{"compound": "Al4Rh5Ti", "space_group": "#123", "method": "r2SCAN meta-GGA", "D(EF) [per eV per atom]": 0.35}
{"compound": "Zn4AsNBr2", "space_group": "#82", "method": "r2SCAN shifted to the HSE06 gap", "long-wavelength refractive index": 2.33, "ion-clamped dielectric constant": 5.44, "589 nm refractive index": 2.51, "long-wavelength Δn": 0.030, "birefringence (λ = 589 nm)": 0.070, "E_onset (direct absorption, α = 1/μm) [eV]": 2.30}